{"formula": "Sr3Fe2O5", "sg": "Immm", "xc": "r2SCAN", "formation energy [eV/atom]": -2.4}
{"formula": "chalcopyrite zinc silicon diphosphide", "sg": "I-42d", "xc": "r2SCAN", "formation energy [eV/atom]": -0.4, "experiment": "formation enthalpy -123.9 kJ/mol, or -0.321 eV/atom"}